glassy Hf23.3Si7.8Al2.7O66.2
functional: r²SCAN with HSE06's shift
remark: a learned potential made the glass
calculated Tauc gap: 5.65 eV
optical constant n at 633 nm: 1.939

glassy germanium-sulfur (22 at.% Ge and 78 at.% S)
functional: r²SCAN with HSE06's shift
remark: a learned potential made the glass; this method failed a lab check: Tauc gap, between like materials
calculated Tauc gap: 2.55 eV

glassy arsenic-selenium-sulfur (24 at.% As, 12.9 at.% Se and 63.1 at.% S)
functional: a learned potential
volumetric mass density: 2.873 g/cm^3
total atom concentration: 35.74 atoms/nm³
MCN: 2.238

amorphous Zn43Sn37In20 oxide
functional: r²SCAN with HSE06's shift
remark: a learned potential made the glass
optical constant n at 633 nm: 2.099

glassy germanium-antimony-selenium (29 at.% Ge, 5 at.% Sb and 66 at.% Se)
functional: r²SCAN with HSE06's shift
remark: a learned potential made the glass; this method failed a lab check: Tauc gap, between like materials
calculated Tauc gap: 1.59 eV

glassy germanium-tellurium-selenium (30 at.% Ge, 46 at.% Te and 24 at.% Se)
functional: r²SCAN+rVV10
remark: a learned potential made the glass
volumetric mass density: 5.059 g/cm^3
E-modulus: 20.8 GPa
average coordination number Z: 2.63
mean nearest-neighbour bond distance: 2.574 Å
per-atom formation energy: -0.0267 eV atom⁻¹

glassy Y18.6Zr17.9O63.6
functional: r²SCAN with HSE06's shift
remark: a learned potential made the glass
calculated Tauc gap: 5.16 eV
optical constant n at 633 nm: 2.096

glassy germanium-arsenic-tellurium (38 at.% Ge, 31 at.% As and 31 at.% Te)
functional: r²SCAN+rVV10
remark: a learned potential made the glass
volumetric mass density: 5.263 g/cm^3
E-modulus: 32.1 GPa
average coordination number Z: 3.10
mean nearest-neighbour bond distance: 2.574 Å
per-atom formation energy: 0.0873 eV atom⁻¹

glassy germanium-selenium-sulfur (48 at.% Ge, 45 at.% Se and 7 at.% S)
functional: r²SCAN+rVV10
remark: a learned potential made the glass
volumetric mass density: 4.614 g/cm^3
E-modulus: 28.0 GPa
average coordination number Z: 2.96
mean nearest-neighbour bond distance: 2.478 Å
per-atom formation energy: -0.139 eV atom⁻¹

glassy Ga30.3Si8.1O61.6
functional: r²SCAN+rVV10
remark: a learned potential made the glass
volumetric mass density: 4.416 g/cm^3
E-modulus: 94.9 GPa
average cation coordination number: 4.47
mean nearest-neighbour bond distance: 1.843 Å
per-atom formation energy: -2.20 eV atom⁻¹

amorphous In50Ga42Ge8 oxide
functional: r²SCAN with HSE06's shift
remark: a learned potential made the glass
optical constant n at 633 nm: 2.005

glassy Sn17.6Si10.8Zn7.5O64.2
functional: r2SCAN meta-GGA
remark: a learned potential made the glass
ε(0): 11.3

glassy SiC:H (49 at.% Si, 40 at.% C and 11 at.% H, mass density 2.428 g cm⁻³)
functional: r2SCAN meta-GGA
remark: a learned potential made the glass
ε(0): 11.1

glassy Al27.5Zr11.4Hf3.4O31.8N26
functional: r2SCAN meta-GGA
remark: a learned potential made the glass
ε(0): 14.0

glassy germanium-selenium-sulfur (25 at.% Ge, 8 at.% Se and 67 at.% S)
functional: r²SCAN with HSE06's shift
remark: a learned potential made the glass
optical constant n at 1550 nm: 2.067

glassy Ta22.1Y9O68.8
functional: r2SCAN meta-GGA
remark: a learned potential made the glass
ε(0): 18.4